- Cu3V2O9(O2) in C2/m, (001) surface, ending in half a plane of O over 2 O, V and O, from the bulk band edges: HSE06 ionization energy 8.5 eV
- Ag3PdF7 in Cm, No. 8, (100) face, outermost layer 2 F, subsurface F, from the bulk band edges: r2SCAN ionization energy 7.2 eV
- Ag2InBSe4 in I-4, No. 82, (101) face, outermost layer Ag, subsurface Se, from the bulk band edges: HSE06 ionization energy 5.8 eV
- SrGaSbO in P63mc, No. 186, (11-20) face, outermost layer SrGaSbO, subsurface SrGaSbO, from the bulk band edges: r2SCAN ionization energy 3.9 eV